Calculated properties

As measured, unstrained PbO (massicot (β), Pbcm) has a band gap of 2.8 eV (approximate value). We ran HSE06 on β-lead(II) oxide ((100) plane strained biaxially by +1%, remaining dimensions unchanged) and found that its theoretical band gap is 2.97 eV.